rhombohedral F1 N1 Sr2 in R-3m, rhombohedral, using the Ba2NF cell parameters by PBEsol => calculated smallest direct gap 1.179 eV
tetragonal O4 Sc1 Ta1 in I-4m2, tetragonal by LDA => volume 12.7 Å³/atom
tetragonal Al2 In1 Re1 in I4/mmm, tetragonal by WC => density of states within about 0.2 eV of the Fermi level 0.463 states/eV per atom, mean Fermi velocity 3.753 10⁵ m/s
tetragonal Al1 Au1 Pd2 in P4/mmm, tetragonal by MS-B86bl => volume 15.0 Å³/atom
rhombohedral Ag1 I6 Li1 Pb2 in R3, rhombohedral, at 8 GPa by PBEsol (remark: without LO-TO splitting) => top optical phonon 348 cm-1
tetragonal Ge1 Nb1 Y1 in P4/nmm, tetragonal by HSE06 (remark: without LO-TO splitting) => top optical phonon 250 cm-1
monoclinic Al3 In1 P2 Sb2 in Cm, monoclinic by PBEsol => bulk modulus 64 GPa
trigonal Ba1 Cu2 Mg1 O8 V2 in P-3, trigonal by PET-OMAD-S (machine-learned potential) => shear modulus (Hill average) 40.62 GPa, Young's modulus (Hill average) 108.3 GPa, elastic constant C11 178.6 GPa, elastic constant C12 101.3 GPa, elastic constant C13 71.36 GPa, elastic constant C33 144.2 GPa
Al4Sb3Se in Pmm2, on the lattice of Sc4Sb3Se by HSE06 => calculated band gap 0.00 eV
rhombohedral Cd2 O6 Sb1 Y1 in R3, rhombohedral by GW (G0W0 from r²SCAN) => calculated smallest direct gap 3.601 eV
tetragonal La2 O5 Te2 Zr2 in I4/mmm, tetragonal by MS0 (remark: doubtful: it includes the strain energy of another functional's geometry) => energy of formation -3.08 eV/atom
orthorhombic La1 Si5 in Immm, orthorhombic by r2SCAN => energy of formation -0.13 eV/atom